DFT results

rev-vdW-DF2 gives the band of the Si-H stretch of SiH3 bonded to Si (one mode per cell) at the reacting site after the step SiH3Cl(g) → SiH3* + Cl* (at two bonded surface atoms (bare Si and bare Si)) on otherwise H-covered Si(110) (1.3 nm² cell) (remark: the product may have lower forms) a d_avg of the bonds involved in the stretching mode of 1.491 angstrom.
PBEsol predicts that the band of the Si-O stretch of OH bonded to Si (mixed with the motion of the slab's own bonds; bend of OH bonded to Si; 6 modes per cell) at the reacting site before the step O-H* + O-MoCl4* → (O)2MoCl3* + HCl (earlier: MoCl5 binds at O-H and loses Cl as HCl) on amorphous SiO2 with 4.1 OH/nm² (in-plane cell area of 1.5 nm²) (remark: one small patch, and a learned potential made the glass) has a d_avg of the bonds involved in the stretching mode of 1.626 angstrom.